We ran scalar-relativistic r2SCAN on an isolated system of one neutral argon atom and one neutral lanthanum atom (lowest state found, referenced to the free atoms) (remark: not checked against measurements; r2SCAN's free La atom has a configuration that isn't the lowest in CCSD(T)) and found that its interaction potential at an internuclear distance of 2.8 Å is 0.274 eV, its interaction potential at an internuclear distance of 3 Å is 0.127 eV, its interaction potential at an internuclear distance of 3.25 Å is 0.051 eV and its interaction potential at an internuclear distance of 3.5 Å is 0.021 eV.